Computed values

Formula, Case, Theory, Remark, Result
amorphous oxide of In and Zn in the atomic ratio 5:1, "O atom (bonded to 2 In and 2 Zn; 3.46 Å from the defect) at interstitial H (charge +1; as a hydroxyl; nearest metals In at 2.6 Å, In at 2.7 Å, In at 2.7 Å, In at 2.8 Å and In at 3.0 Å)", LAK on r2SCAN geometries, such values missed their lab check; a learned potential made the glass, ¹⁷O QCC (C_Q) -2.49 MHz
single Sb atom on free-standing graphene with a C monovacancy, -, HSE06+rVV10 on r2SCAN+rVV10 geometries, the same calculation in r2SCAN+rVV10 missed its lab check, "E_ads at the most favorable site, referenced to the isolated atom, positive for binding 5.39 eV; energy of the transition state for crossing the sheet, with the free atom as zero 0.19 eV; energy change from an adatom on the pristine sheet to the most stable site -5.20 eV; saddle-point energy for permeation through the sheet, relative to an adatom on the pristine sheet 0.38 eV"
the reaction Ir(acac)(CO)2* → Ir(acac)(CO)* + CO* on Al/Ir-terminated IrAl(110), acac: acetylacetonate, optB88-vdW//rev-vdW-DF2, this method puts whole depositions too far uphill, reaction energy for separately adsorbed reactants and products -0.46 eV
clean Pt(111), "one impact of a neutral 6.8 eV Xe atom, polar angle of incidence 45°, impact parameters of 0.92 Å and 1.05 Å with respect to two first-layer Pt atoms, surface temperature 0 K, depth counted downward from the top host atom", r2SCAN molecular dynamics, "one trajectory, not a mean", potential energy gain after 123.1 fs 3.30 eV; potential energy gain after 140.4 fs 1.72 eV; potential energy gain after 199.7 fs 1.79 eV; potential energy gain after 228.5 fs 2.10 eV; potential energy gain after 257.2 fs 1.83 eV; potential energy gain after 315.1 fs 1.48 eV